Computed values

Q: What does B3LYP-D4/C-PCM give for the first transition state in aqueous cleavage of the Si-O bond of Si(CH₃)F₂-OSiH₃ (cluster model of a low-k organosilicate) by HF₂⁻ (3 further explicit waters, etchant at 1 mol/L, associative path; at this point: Si-F forms)?
A: The length of the Si–O bond to the leaving group is 1.637 Å, the magnitude of the unstable-mode frequency is 128 cm-1, the silicon–fluorine separation along the forming bond is 2.265 Å and the attack angle relative to the bond to the leaving group is 81 °.

Q: What does B3LYP-D4/C-PCM give for the first transition state in aqueous cleavage of the Si-O bond of Si(CH₃)(OH)₂-OSiH₃ (cluster model of a low-k organosilicate) by H₃PO₄ (6 further explicit waters, etchant at 1 mol/L, associative path; at this point: Si-O forms and 2 H transfers)?
A: The length of the Si–O bond to the leaving group is 1.867 Å, the magnitude of the unstable-mode frequency is 593 cm-1, the silicon–oxygen separation along the forming bond is 1.871 Å and the attack angle relative to the bond to the leaving group is 173 °.

Task: estimate the B3LYP-D4/C-PCM result for the third transition state in the aqueous cleavage of the Si-O bond of Si(OH)3-OSi(CH3)3 (a cluster model of a silylated oxide or low-k film) by H3PO4 (3 further explicit waters, etchant at 1 mol/L, associative path; at this point: H transfer).
Answer: length of the Si–O bond to the leaving group 1.812 Å and magnitude of the unstable-mode frequency 223 cm-1

Task: estimate the B3LYP-D4/C-PCM result for the second intermediate in the aqueous cleavage of the Si-O bond of Si(OH)3-OSi(CH3)3 (a cluster model of a silylated oxide or low-k film) by water (helped by H3PO4) (3 further explicit waters, etchant at 1 mol/L, associative path; at this point: adduct).
Answer: length of the Si–O bond to the leaving group 1.923 Å

Q: What does B3LYP-D4/C-PCM give for the second transition state in the aqueous cleavage of the Si-O bond of Si(OH)3-OH by HF2⁻ (2 further explicit waters, etchant at 1 mol/L, associative path; at this point: Si-O breaks and H transfer)?
A: The length of the Si–O bond to the leaving group is 1.999 Å and the magnitude of the unstable-mode frequency is 79 cm-1.

Q: What does B3LYP-D4/C-PCM give for the fourth transition state in the aqueous cleavage of the Si-O bond of SiF3-OGa(OH)2(H2O) (a cluster model of a silicate of Ga) by F⁻ (3 further explicit waters, etchant at 1 mol/L, associative path; at this point: H transfer)?
A: The length of the Si–O bond to the leaving group is 1.848 Å and the magnitude of the unstable-mode frequency is 260 cm-1.

Task: estimate the B3LYP-D4/C-PCM result for intermediate 2 of the Si(OSiH₃)(OH)₂-OSiH₃ + HF₂⁻ reaction in water (Si–O scission, cluster model of SiO₂) (2 further explicit waters, etchant at 1 mol/L, associative path; at this point: adduct).
Answer: length of the Si–O bond to the leaving group 1.896 Å, Si–F distance to the incoming group 1.705 Å and angle subtended at the central atom by the added group and the leaving group 176 °

Q: What does B3LYP-D4/C-PCM give for the second transition state in the aqueous cleavage of the Si-O bond of Si(OSiH3)2(SiH3)-OSiH3 (a cluster model of silicon's native oxide) by H3PO4 (3 further explicit waters, etchant at 1 mol/L, associative path; at this point: Si-O breaks and H transfer)?
A: The length of the Si–O bond to the leaving group is 1.863 Å and the magnitude of the unstable-mode frequency is 514 cm-1.

Task: estimate the ωB97X-D3(BJ) result for the transition state of the gas-phase silylation Cu(P(CH3)3)(acac) + Si2H6 → Cu(P(CH3)3)(SiH3) + SiH3OC(CH3)(CHC(CH3)(O)) (singlet path; acac: acetylacetonate).
Answer: interatomic distance R(Si-O) of the incipient bond 1.79 Å and Mayer bond order of the developing silicon–oxygen bond 0.74

Q: What does B3LYP-D4/C-PCM give for the intermediate along the aqueous pathway breaking the Si-O bond of Si(CH₃)₂(OH)-OSi(OH)₃ (cluster model for an organosilicate low-k dielectric) by HF₂⁻ (3 further explicit waters, etchant at 1 mol/L, associative path; at this point: adduct)?
A: The length of the Si–O bond to the leaving group is 1.675 Å, the Si–F distance to the incoming group is 1.805 Å and the angle subtended at the central atom by the added group and the leaving group is 91 °.

Q: What does B3LYP-D4/C-PCM give for the SiO₂ model cluster Si(OH)₂F-OSi(OH)₃ at the third transition state of its silicon–oxygen bond cleavage by HF in aqueous medium (1 further explicit water, etchant at 1 mol/L, associative path; at this point: 2 H transfers)?
A: The length of the Si–O bond to the leaving group is 1.821 Å and the magnitude of the unstable-mode frequency is 111 cm-1.

Task: estimate the B3LYP-D4/C-PCM result for the third transition state in the aqueous cleavage of the Si-O bond of Si(NH2)3-OSiH3 (a cluster model of silicon oxynitride) by HF with H3PO4 (3 further explicit waters, etchant at 1 mol/L, its parts already together, associative path; at this point: H transfer).
Answer: length of the Si–O bond to the leaving group 1.614 Å and magnitude of the unstable-mode frequency 427 cm-1